Calculated properties

When Li8Sr3Ca3CuP3N12 (P21) is calculated with hybrid DFT (HSE06), the formation enthalpy is -0.8 eV per atom.
We ran DFT (r2SCAN) on C$_{25}$Sc$_6$V$_{24}$ (No. 12) and found that its formation enthalpy is -0.6 eV per atom.
When Al$_{31}$As$_{16}$BiSb$_{16}$ (No. 5) (NM calculation) is calculated with HSEsol, the formation enthalpy is -0.4 eV per atom.
When AcF$_6$Ni (No. 2) is calculated with r²SCAN+U, the formation enthalpy is -3.2 eV per atom.
We ran r²SCAN+U+rVV10 on vanadium dioxide fluoride (No. 14) (NM calculation) and found that its formation enthalpy is -2.4 eV per atom.
We ran r²SCAN+rVV10 on Hg$_{13}$Se$_2$ (No. 12) (NM calculation) and found that its formation enthalpy is 0.0 eV per atom.
We ran hybrid DFT (HSE06) on Li$_8$P$_2$Se (No. 71) and found that its formation enthalpy is -0.9 eV per atom.
We ran DFT (r2SCAN) on Ba2Nb7O6N4 (I4/mmm) and found that its formation enthalpy is -2.0 eV per atom.
We ran r²SCAN+rVV10 on AlAs$_2$Ga (No. 92) and found that its formation enthalpy is -0.4 eV per atom.
We ran DFT (r2SCAN) on Al$_4$As$_2$CsRu$_6$ (No. 123) and found that its formation enthalpy is -0.5 eV per atom.
We ran hybrid DFT (HSE06) on Al$_4$Bi$_2$O$_9$ (No. 55) and found that its formation enthalpy is -2.5 eV per atom.
We ran DFT (r2SCAN) on AlBe$_4$C$_4$NSi$_2$ (No. 156) and found that its formation enthalpy is -0.4 eV per atom.
When Lu7AgGe4O20 (P1) is calculated with DFT (r2SCAN), the formation enthalpy is -2.8 eV per atom.
When sodium bismuth disulfide (No. 12) is calculated with r²SCAN+rVV10, the formation enthalpy is -0.9 eV per atom.
We ran DFT (r2SCAN) on O$_{24}$PtTi$_{11}$ (No. 8) and found that its formation enthalpy is -3.1 eV per atom.
We ran hybrid DFT (HSE06) on BaO$_7$Si$_3$ (No. 4) and found that its formation enthalpy is -3.0 eV per atom.
We ran r²SCAN+rVV10 on tritin tetraoxide (No. 135) and found that its formation enthalpy is -1.6 eV per atom.
We ran r²SCAN+rVV10 on BiNaRb$_2$ (No. 194) and found that its formation enthalpy is -0.5 eV per atom.
We ran r²SCAN+rVV10 on In$_8$Mg$_3$S$_{16}$Zn (No. 115) and found that its formation enthalpy is -1.0 eV per atom.
We ran DFT (r2SCAN) on NPaTe (No. 129) and found that its formation enthalpy is -1.8 eV per atom.
We ran DFT (r2SCAN) on CuGa$_3$Ni$_4$ (No. 229) and found that its formation enthalpy is -0.3 eV per atom.
When AgCd$_3$O$_4$ (No. 221) is calculated with DFT (r2SCAN), the formation enthalpy is -1.0 eV per atom.
When La8Mg3AgSi8 (P4/m) is calculated with DFT (r2SCAN), the formation enthalpy is -0.7 eV per atom.
When SbScZnZr$_5$ (No. 5) is calculated with r²SCAN+rVV10, the formation enthalpy is -0.3 eV per atom.
We ran DFT (r2SCAN) on Ag4TiSnS6 (P3) and found that its formation enthalpy is -0.5 eV per atom.
When AgO$_{40}$Sc$_{15}$Se$_8$ (No. 1) is calculated with DFT (r2SCAN), the formation enthalpy is -2.6 eV per atom.
When CdSiAs2 (I-42d) is measured, the formation enthalpy is -0.193 eV/atom. When chalcopyrite CdSiAs2 (I-42d) is calculated with HSEsol, the formation enthalpy is -0.2 eV per atom.
When Ni2ZnGe (Fm-3m) is calculated with DFT (r2SCAN), the formation enthalpy is -0.2 eV per atom.
We ran r²SCAN+U+rVV10 on F$_{20}$MgMo$_3$ (No. 14) and found that its formation enthalpy is -2.7 eV per atom.
We ran DFT (r2SCAN) on Hf$_{13}$Mo$_3$N$_{16}$ (No. 156) and found that its formation enthalpy is -1.6 eV per atom.
We ran r²SCAN+rVV10 on Cd$_3$HgIn$_8$Se$_{16}$ (No. 115) and found that its formation enthalpy is -0.7 eV per atom.
We ran DFT (r2SCAN) on Ag$_2$GeHgS$_2$Se$_2$ (No. 5) and found that its formation enthalpy is -0.3 eV per atom.